Simulation summary

SrCaZnSbP (Cmc21)
functional: r²SCAN+SOC
r2SCAN gap with the coupling: 0.33 eV